* ZrCuSi2 (space group P4/nmm), (100) surface, 7.4 Å film: DFT (PBEsol) density of electronic states g(E) within roughly 0.2 eV on either side of the Fermi level 0.574 states/eV per atom
* InAl4As4Sb (space group Imm2), Ga substituting for Al (site 2 of 4), 1 in 12: DFT-LDA a 4.112 angstrom, cell length b 4.112 angstrom, c-axis length 29.07 angstrom, doped-site bond distance d_avg, averaged over the 4 nearest neighbours 2.528 angstrom, atomic volume change ΔΩ/Ω0 -0.144 %
* Ba2 Ca1 Ge4 O12 Pb1 (space group I4/mmm, no. 139): DFT (PBE) (remark: doubtful: it includes the strain energy of another functional's geometry) ΔEf -1.84 eV/atom
* Bi2 Sb2 Se1 Te5 (space group Pm, no. 6), 2D slab, 3-layer: rVV10 (remark: doubtful) ionization potential (IP) 5.02 eV
* rock-salt ZrN (space group Fm-3m), O substituting for N, 1 in 16: DFT (PBEsol) substitution energy -1.42 eV
* As2 Sb2 Se1 Te5 (space group Cm, no. 8): DFT (PBE) a 7.205 angstrom, cell length b 4.160 angstrom, c-axis length 20.72 angstrom
* rutile-type ZrO2 (space group P42/mnm), F substituting for O, under +1% of biaxial strain in the (001) plane, 25% F: DFT (PBE) total spin moment ms of the cell 0.982 μ_B, highest spin magnetic moment among all atomic sites 0.231 μ_B
* Ag1 Bi1 P2 Se6 (space group R-3, no. 148), 2D slab, 2-layer: PBE0@PBE (remark: doubtful: the k-mesh, or the interpolation on it, may be too coarse) ionization potential (IP) 6.42 eV